DFT results

band alignment (HSE06, as a correction to r2SCAN+rVV10) gives the (01$\bar{1}$2) YCuTe$_{2}$ surface [P3m1, trigonal] (against: Si) (remark: a learned potential puts a cut that couldn't be used 0.10 J/m² lower) an electron barrier height Φ$_{e}$ from Si at the most stable surface calculated with HSE06 of 0.54 eV, a hole barrier height from Si (HSE06, most stable facet) of -0.54 eV and a lower of the electron and hole barrier heights from silicon calculated with HSE06 of -0.54 eV. band alignment (HSE06, as a correction to r2SCAN+rVV10) predicts that the (10$\bar{1}$1) GaSiO$_{3}$ surface [P$\bar{3}$1m, trigonal] (remark: about 0.7 eV more on a face of like energy) has an electron barrier height Φ$_{e}$ from Si at the most stable surface calculated with HSE06 of 2.24 eV.